DFT results

crystal  symmetry  system  theory  remark  result
VReS₂Te₂  P-6m2, No. 187  -  PBE+D3(BJ)  -  density of states within about 0.2 eV of the Fermi energy 0.668 states/eV per atom; spin polarisation of the electronic states near the Fermi level -22.63 %; largest local magnetic moment (spin contribution) 0.734 μB
Al$_3$PtRh$_2$  Cmmm  -  PBE  -  density of states within about 0.2 eV of the Fermi energy 0.264 states/eV per atom; orientationally averaged unscreened plasma frequency 5.860 eV; direction-averaged ρλ 12.97 10⁻¹⁶ Ω m²
HfSnTe₈Zr₂  -  two-dimensional structure  AM05  doubtful  density of states within about 0.2 eV of the Fermi energy 0.284 states/eV per atom
CuSn$_4$  Ccce  +2% biaxial strain in the (001) plane  PBE  doubtful  density of states within about 0.2 eV of the Fermi energy 0.431 states/eV per atom
CoFe$_2$Ni  P4/mmm  -  LDA  -  density of states within about 0.2 eV of the Fermi energy 1.188 states/eV per atom; spin polarisation of the electronic states near the Fermi level -72.39 %; largest local magnetic moment (spin contribution) 2.897 μB
CN$_4$Ti$_5$  R$\bar{3}$m  +2% biaxial strain in the (0001) plane  PBE  -  density of states within about 0.2 eV of the Fermi energy 0.388 states/eV per atom
NaCl-type cadmium telluride  -  -2.25% uniaxial strain along [110], other dimensions held  revTPSS  -  density of states within about 0.2 eV of the Fermi energy 0.383 states/eV per atom; average Fermi velocity 5.436 10⁵ m/s
Se$_4$SnTa  P$\bar{3}$m1  -1.5% biaxial strain in the (0001) plane  optB88-vdW  -  density of states within about 0.2 eV of the Fermi energy 0.373 states/eV per atom; E$_{strained}$ − E$_{unstrained}$ 4.751 meV atom⁻¹; mean in-plane stress (negative in compression) -2.167 GPa
AlBAs2  P-3m1  -  optB86b-vdW  -  density of states within about 0.2 eV of the Fermi energy 0.346 states/eV per atom
Cu$_2$Mg  I4/mmm  +3% uniaxial strain along [100]  PW91  -  density of states within about 0.2 eV of the Fermi energy 0.322 states/eV per atom; average Fermi velocity 10.40 10⁵ m/s
CoFe$_4$O$_5$  I4/mmm  -  AM05  -  density of states within about 0.2 eV of the Fermi energy 0.714 states/eV per atom; spin polarisation of the electronic states near the Fermi level -93.24 %; largest local magnetic moment (spin contribution) 3.687 μB
GaBAsSb  P3m1  -  PBEsol  -  density of states within about 0.2 eV of the Fermi energy 0.406 states/eV per atom; average Fermi velocity 8.395 10⁵ m/s